Computed values

Formula; Symmetry; System; Method; Work function [eV]
Sc2SiTe; R-3m, no. 166; (10-17) face; r²SCAN; 4.54
CaZrSb2; P-3m1, no. 164; (11-20) face; r²SCAN; 4.22
MgHfZr4N6; R-3m, no. 166; (0001) face; r²SCAN; 3.43
TiTaFeCoAs2; P21/m, no. 11; (111) face; r²SCAN; 4.37
LaNi2Ir3; P6/mmm, no. 191; (30-31) face, NM calculation; r²SCAN; 4.17
rock-salt zirconium monosulfide; -; (100) face; r²SCAN; 3.22
TbSbTe; P4/nmm, no. 129; (001) face; r2SCAN+rVV10; 5.53
Sc6Al2N; Fm-3m, no. 225; (110) face; r²SCAN; 3.38
Th3Tl5; Cmcm, no. 63; (111) face; r2SCAN+rVV10; 3.96
RuCuAl2; P4/mmm, no. 123; (103) face; r²SCAN; 4.54
TiTaMo4; Cmmm, no. 65; (100) face; r²SCAN; 4.54
Os2VGa; Fm-3m, no. 225; (110) face; r²SCAN; 4.78
Y2ThNi2; C2/m, no. 12; (10-1) face, NM calculation; r²SCAN; 2.69
NiPd4Cu; P-3m1; (01-12) surface; r²SCAN; 5.01
Sc5AgPb3; P63/mcm; (10-10) surface; r²SCAN; 4.06
Co4CuGa9Ge2; P2, no. 3; (001) face, NM calculation; r2SCAN+rVV10; 4.55
Co5Pt4Ga3; C2/m, no. 12; (10-1) face; r²SCAN; 4.85
Ba6AgS5; P-3m1, no. 164; (01-14) face; GGA-PBEsol; 2.18
LaNiSb; P63/mmc; (11-24) surface, no spin; r²SCAN; 3.13
MnCoSi2; P21, no. 4; (100) face; r²SCAN; 4.65
Li3Ni2; R-3m; (0001) surface; GGA-PBEsol; 2.80
Ni3Pt3GeSi2; P-62m, no. 189; (30-32) face, NM calculation; r²SCAN; 4.88
Co4GeB; Pnma, no. 62; (001) face, NM calculation; r²SCAN; 4.73
Pt2ZnAl; P4/mmm, no. 123; (101) face; r2SCAN+rVV10; 4.82